{"compound": "Nb4CuSi", "space_group": "P4/mcc", "method": "LDA", "D(E) averaged from about 0.4 eV below to about 0.4 eV above EF [states/eV per atom]": 0.889}
{"compound": "InGeO3", "space_group": "P-31m", "system": "point defect Sn_Ge, 1 of 6 replaced", "method": "r²SCANh", "calculated maximum gap around the Fermi energy [eV]": 2.476, "calculated highest occupied to lowest unoccupied eigenvalue gap [eV]": 2.476}
{"compound": "Pt3Cu", "space_group": "R-3m", "system": "(11-20) surface, 5.4 Å film", "method": "optPBE-vdW", "D(E) averaged from about 0.2 eV below to about 0.2 eV above EF [states/eV per atom]": 1.644}
{"compound": "ScTaFe4", "space_group": "F-43m", "system": "point defect Hf_Ta, 1 of 4 replaced", "method": "HSE06", "remark": "doubtful", "total spin magnetic moment of the cell [μ_B]": 31.34}